Calculated properties

Q: What does SCAN+rVV10 give for bromine substituting for selenium (site 2 of 3) in ordered InSe0.5S0.5 in P3m1, No. 156 (1 out of 9) (remark: doubtful: it includes the strain energy of another functional's geometry)?
A: The ΔE_sub is 0.9 eV.

Task: estimate the r²SCAN result for tin substituting for arsenic in Pb2AsI in R3m, No. 160 (1 out of 7).
Answer: ΔE_sub 1.0 eV